First-principles data

With r²SCAN, we obtain for Rb$_2$HfBr$_4$I$_2$ (C2/m, no. 12) an ε$_s$ of 7.2. Calculations on BaPtWO$_6$ (P312, no. 149) with PBEsol (remark: without LO-TO splitting) yield an ω$_{max}$(Γ) of 743 1/cm. Calculations on moganite (SiO$_2$) (+1.5% (100) biaxial strain) with non-SCC DFTB (tight binding) yield an energy relative to the unstrained structure of 0.605 meV per atom and a mean in-plane normal stress in the tension-positive convention of 0.517 GPa. Calculations on GaAl$_6$N$_3$As$_4$ (R3m, no. 160) with HSE06 yield a computed E$_g$ of 0.00 eV.